Computed values

Crystal & Space group & Case & Functional & Result \\
\hline
c-Si & - & Co–Al defect pair (Co$_{i}$–Al$_{Si}$), charge 0, spin 1, about C3v symmetry, nucleus: Si with 4 Si at 2.35 to 2.36 Å, 4.48 Å from the atom with the most spin, mean of 6 alike & hybrid DFT (HSE06) & spin-up minus spin-down electron count in the atom's Voronoi cell 0.007 electrons; integrated s spin density inside the atomic PAW sphere 0.001 electrons; integrated p spin density inside the atomic PAW sphere 0.002 electrons \\
monoclinic HfO2 & P21/c & interstitial Cu, charge +2, spin 1/2, about Ci symmetry, nucleus: Hf with 7 O at 2.02 to 2.29 Å, 3.29 Å from the atom with the most spin, mean of 2 alike & PBEsol on HSE06 geometries & spin-up minus spin-down electron count in the atom's Voronoi cell 0.001 electrons \\